DFT results

Task: estimate the ωB97M-V//ωB97X-D3(BJ) result for the gas-phase reaction e + TiOCl → TiO + Cl⁺ + 2e (remark: not checked against measurements).
Answer: thermochemical onset at 0 K 17.69 eV